Nb(111) (Im-3m) contact on In4Sn3O12(001) (P-1)
functional: r2SCAN+rVV10 with HSE06 band edges
remark: this method failed a lab check: a barrier's change between two metals on one substrate
Schottky barrier height for electrons: -0.80 eV
Schottky barrier height for holes: 3.58 eV

RuAl(110) on Ta-ended TaN(10−12) (tungsten carbide structure)
functional: r2SCAN+rVV10
remark: this method failed its lab check
work of separation (WoS): 4.19 J m⁻²
Wad (capped at 2γ_metal): 4.19 J m⁻²
θc: 57 degrees

LaNi3–Ge(111) interface
functional: r2SCAN with HSE06 band edges
remark: this method failed its lab check
Schottky barrier height for electrons: 0.56 eV
Schottky barrier height for holes: 0.09 eV

RhTe(10-10) (P63/mmc) deposited on Ni3Ge(110) (Pm-3m)
functional: r2SCAN+rVV10
work of interfacial separation: 2.27 J m⁻²
minimum distance across the interface d_min: 2.37 Å
work function of RhTe minus that of Ni3Ge: 0.41 eV

CuAu3(111) (Pm-3m) deposited on BiNbO4(010) (Pnna)
functional: r2SCAN+rVV10
minimum distance across the interface d_min: 3.05 Å
dipole-induced potential shift at the interface: 1.02 eV

MoTe2/SnSe vdW heterojunction
functional: HSE06 with r2SCAN's spin-orbit shift
calculated bandgap of SnSe: 1.510 eV
calculated bandgap of MoTe2: 1.367 eV

I4/mmm Pt2Si(101) on P-3m1 HfS2(0001)
functional: r2SCAN+rVV10
minimum distance across the interface d_min: 2.47 Å
dipole-induced potential shift at the interface: -0.09 eV

a-Si0.7Al0.3O1.13N0.48 on GaN
functional: dielectric-dependent PBE0
remark: a learned potential made the glass
calculated band gap of the dielectric: 6.600 eV

CuPd(110)/IrO2(100) (rutile structure)
functional: r2SCAN+rVV10
work of separation (WoS): 2.38 J m⁻²
Wad (capped at 2γ_metal): 2.38 J m⁻²
θc: 77 degrees
equilibrium interfacial distance d0: 1.43 Å

Rh(111)/Pt2Si(101) (ThH2 structure)
functional: r2SCAN+rVV10
equilibrium interfacial distance d0: 2.13 Å

Pt(111) on TaN(001) (rock salt structure)
functional: r2SCAN+rVV10
remark: this method failed its lab check
θc: 0 degrees

ZnCdS (Zn fraction 0.1875)–Al0.5625Ga0.4375As0.75P0.25 heterointerface on a (110) Ge substrate
functional: HSE06+SOC
remark: this method failed a lab check: barrier for electrons
conduction band offset Ec(Al0.5625Ga0.4375As0.75P0.25) − Ec(Zn0.1875Cd0.8125S): 0.837 eV

Rh(001)/CaMoO4(001) (scheelite structure)
functional: r2SCAN+rVV10
equilibrium interfacial distance d0: 1.70 Å

ZnSeTe (Te fraction 0.125)–Ge heterointerface on a (110) Ge substrate
functional: HSE06+SOC
valence band offset Ev(ZnSe0.875Te0.125) − Ev(Ge): -1.278 eV
calculated bandgap of ZnSe0.875Te0.125: 2.082 eV
calculated bandgap of Ge: 0.716 eV

single-layer WS2/Hf(0001)
functional: r2SCAN+rVV10
Wad (unrelaxed): 2.665 J m⁻²
monolayer–substrate separation: 1.801 Å
work function Φ of the contact: 4.570 eV
change in vacuum level upon adsorption of the 2D material: -0.014 eV

I-42m Cu2WS4(001) on F-43m AlSb(100)
functional: r2SCAN+rVV10
work of interfacial separation: 0.27 J m⁻²
minimum distance across the interface d_min: 2.48 Å
dipole-induced potential shift at the interface: -0.68 eV

ScGa–AlGaN2(10-10) interface
functional: r2SCAN with HSE06 band edges
remark: this method failed its lab check
Schottky barrier height for electrons: 1.59 eV
Schottky barrier height for holes: 2.59 eV

PtSi–Si(110) interface, with segregated Mg
functional: r2SCAN with HSE06 band edges
remark: this method failed its lab check
Schottky barrier height for electrons: 0.58 eV
Schottky barrier height for holes: 0.54 eV

WC–AlAs(110) interface
functional: r2SCAN
specific interface energy γi: 2.57 J m⁻²

HfGe2(001) (Cmcm) contact on OsAl2(101) (I4/mmm)
functional: r2SCAN+rVV10 with HSE06 band edges
remark: this method failed a lab check: a barrier's change between two metals on one substrate
Schottky barrier height for electrons: 0.78 eV
Schottky barrier height for holes: 0.25 eV

Al0.625Ga0.375As0.875Sb0.125–GaAs heterointerface on a (001) GaAs substrate
functional: HSE06+SOC
conduction band offset Ec(GaAs) − Ec(Al0.625Ga0.375As0.875Sb0.125): -0.255 eV
valence band offset Ev(Al0.625Ga0.375As0.875Sb0.125) − Ev(GaAs): -0.054 eV
calculated bandgap of Al0.625Ga0.375As0.875Sb0.125: 1.613 eV
calculated bandgap of GaAs: 1.304 eV

V2O5(001) (P21/m) deposited on BaBiO3(20-1) (C2/m)
functional: r2SCAN+rVV10
work of interfacial separation: 0.75 J m⁻²
minimum distance across the interface d_min: 2.60 Å
dipole-induced potential shift at the interface: 3.97 eV

La2Hf2O7(110) (Fd-3m) deposited on As2Se3(010) (P21/c)
functional: r2SCAN+rVV10
work of interfacial separation: 0.33 J m⁻²
minimum distance across the interface d_min: 2.65 Å
dipole-induced potential shift at the interface: -0.11 eV

MgAu(110) (Pm-3m) deposited on Si2N2O(010) (Cmc21)
functional: r2SCAN+rVV10
remark: this method failed a lab check: work of separation
work of interfacial separation: 1.79 J m⁻²

Ba4As2O(001) (I4/mmm) deposited on LiRhO2(0001) (R-3m)
functional: r2SCAN+rVV10
work of interfacial separation: 1.28 J m⁻²
minimum distance across the interface d_min: 2.41 Å
dipole-induced potential shift at the interface: 2.14 eV

SiC(110) (F-43m)/Cu3VS4(110) (P-43m)
functional: r2SCAN+rVV10 with HSE06 band edges
valence band offset Ev(SiC) − Ev(Cu3VS4): -0.56 eV
conduction band offset Ec(SiC) − Ec(Cu3VS4): -0.34 eV

Pm-3m NiAl(110) on Fm-3m K2Te(110)
functional: r2SCAN+rVV10 with HSE06 band edges
remark: this method failed a lab check: a barrier's change between two metals on one substrate
Schottky barrier height for electrons: 0.77 eV
Schottky barrier height for holes: 2.02 eV

Ni2Ga3 on In2AsP(001)
functional: r2SCAN with HSE06 band edges
remark: this method failed its lab check
Schottky barrier height for electrons: 0.07 eV
Schottky barrier height for holes: 0.68 eV

Ge–AlAs heterointerface on a (110) AlAs substrate
functional: HSE06+SOC
valence band offset Ev(Ge) − Ev(AlAs): 1.275 eV
calculated bandgap of Ge: 0.670 eV
calculated bandgap of AlAs: 1.992 eV
lab value: the interface of Ge with AlAs: valence band offset = 0.95 eV (in size, amorphous Ge deposited on AlAs(110), photoemission)

SrCaGe(001) (Pnma)/CdS(0001)A (P63mc)
functional: r2SCAN+rVV10 with HSE06 band edges
valence band offset Ev(SrCaGe) − Ev(CdS): 1.97 eV
conduction band offset Ec(SrCaGe) − Ec(CdS): 0.64 eV

N in place of Si at the interface of SiO2 on Si(111), abrupt model, 1.95×10¹⁴ per cm²
functional: HSE06
remark: another sort of site lies lower; an idealized interface; this method failed its lab check
ΔE_seg (bulk Si → interface): -1.02 eV

LiO(0001) (P63/mmc)/MgF2(101) (P42/mnm)
functional: r2SCAN+rVV10 with HSE06 band edges
valence band offset Ev(LiO) − Ev(MgF2): 4.36 eV
conduction band offset Ec(LiO) − Ec(MgF2): -0.91 eV